DFT results

The reaction [C4H9S]* + MoCl5 → Cl* + [C4H9S]MoCl4 at a full inhibitor layer of butanethiol (bound by BuSH + OH* → C4H9S* + H2O; 3.8 per nm²) on disordered RuO2 adlayer on Ru(0001) with surface OH coverage of 3.8 per nm² (model of native RuOx on Ru) (1.57 nm² cell) was studied in r2SCAN+rVV10 (remark: not checked against measurements; an unconfirmed saddle; one patch of a glass that a learned potential made), where its ETS − E(separated reactants) equals -0.90 eV.